According to r2SCAN, O on N's site next to a vacancy of N in wurtzite AlN (space group P63mc) (charge 0) (remark: such values missed their lab check, which had only other elements) has a defect-induced change in the 2p binding energy of one aluminum atom 1.0 Å from the center of the defect (initial-state model, relative to the perfect crystal) of 0.29 eV, a defect-induced change in the 2p binding energy of one aluminum atom 1.9 Å from the center of the defect (initial-state model, relative to the perfect crystal) of 0.19 eV, an average change in aluminum 2p binding energy from its perfect-crystal value for 2 atoms 2.4 Å from the defect center (initial-state approximation) of 0.56 eV, an average change in aluminum 2p binding energy from its perfect-crystal value for 2 atoms 3.2 Å from the defect center (initial-state approximation) of 0.07 eV and a defect-induced change in the 2p binding energy of one aluminum atom 3.3 Å from the center of the defect (initial-state model, relative to the perfect crystal) of 0.27 eV.